Calculated properties

Calculations on a neutral Te vacancy (next to 2 Ag, 3 Ta and 7 Te) in LiAgTa2Te6 (C2/m) (30-atom cell, from the pure elements) with PET-OMat-S (machine-learned potential) yield a defect formation energy of 0.77 eV. With r2SCAN, we obtain for a neutral vacant I site (Vac(I)) in La2Al2I (lanthanum aluminum iodide) (No. 194) (relative to the pure elements, supercell of 40 atoms) a defect formation energy of 4.24 eV.